Tl2ErBiS4 (P2/m)
functional: r²SCAN+rVV10
volume: 26 Å³ per atom

BaCu2F8 (C2)
functional: HSE06
calculated band gap: 3.8 eV

Sr2HfGeO6 (P4/mmm)
functional: r²SCAN
field gradient Vzz (Sr): -0.112 ×10²¹ V/m²
field gradient's asymmetry (Sr): 0.00
quadrupole coupling size (Sr): 0.825 MHz
highest NQR line (Sr): 0.137 MHz
field gradient Vzz (Hf): 32.1 ×10²¹ V/m²
field gradient's asymmetry (Hf): 0.00

YPt2Zn (R-3m)
functional: r²SCAN
interband ε2 (3 eV): 12
interband ε2 (5 eV): 6.1

RaPdTeO6 (P312)
functional: r²SCAN
r2SCAN gap without the coupling: 1.97 eV

Ba2CaCu2MoO8 (P4/mmm)
functional: r²SCAN+U
electrons per atom (filled shells, O 2p): 5.1
band centre from the Fermi level (filled shells, O 2p): -3.00 eV

V4RuIr5 (P4/mmm)
functional: r²SCAN
mean interband ε2 from 800 to 2500 nm: 49

Rb3NaNp3S8 (R-3m)
functional: r²SCAN+rVV10
electrons per atom (filled shells, Rb 4p): 6.0
band centre from the valence band top (filled shells, Rb 4p): -10.73 eV
electrons per atom (filled shells, Np 6d): 2.3
electrons per atom (filled shells, Np 5f): 3.9
band centre from the valence band top (filled shells, Np 5f): -0.72 eV
electrons per atom (filled shells, S 3p): 4.7